crystal  space group  case  measured  functional  remark  result
RbHgTlCl6  P312  on the lattice of CsHgTlCl6  -  HSE12s  doubtful  harmonic mean of the directional hole effective masses 4.631 m_0
brookite TiO2  -  +1.8% shear strain between [001] and [100]  unstrained TiO2 (anatase, I41/amd): hole mass 0.8 m_e (298 K)  DFT (r2SCAN)  -  harmonic mean of the directional hole effective masses 1.509 m_0; E_strain 1.193 meV atom⁻¹; shear stress 1.987 GPa
RbKTiCl6  I-4, tetragonal  on the lattice of RbKZrCl6  -  LAK  doubtful  harmonic mean of the directional hole effective masses 2.742 m_0
K5AgO2Te  P4/mmm, tetragonal  -  -  DFT-PBEsol  -  harmonic mean of the directional hole effective masses 1.797 m_0; Voigt–Reuss–Hill shear modulus 11.21 GPa; E_VRH 29.09 GPa; c11 43.69 GPa; c12 8.74 GPa